K2La2Si3O10 (space group I4/mmm) by DFT-r2SCAN -> computed min. direct gap 4.128 eV
Tl2Al2SSe3 (space group P3m1), -2.4% uniaxial strain along [1-100] by DFT-HSE06 -> computed min. direct gap 1.289 eV